{"compound": "Pb3Sn2ZnS6", "space_group": "C2/m", "method": "DFT-PBEsol", "lowest Γ-point phonon frequency excluding acoustic modes (imaginary reported as negative) [cm-1]": -89.14}